Task: estimate the PBEsol result for In4AlP3Sb2 (space group Cm).
Answer: shortest interatomic distance 2.374 Å

Q: What does r²SCAN give for the Pb_Sb defect in La2Sb (space group I4/mmm) (site fraction 1/10)?
A: The D(E) averaged from about 0.4 eV below to about 0.4 eV above EF is 1.031 states/eV per atom.

Q: What does LDA give for a neutral H vacancy in a sheet of Si3H (32-atom cell, Si-rich) (remark: doubtful)?
A: The E_form is 1.48 eV.

Measurements on TiO2 (rutile, P42/mnm) find a mean surface energy of 2.2 J/m² (surface enthalpy).
Task: estimate the PW91 result for rutile TiO2(100) surface (t_film = 11.5 Å) (remark: doubtful: it includes the strain energy of another functional's geometry).
Answer: surface formation energy 0.67 J/m^2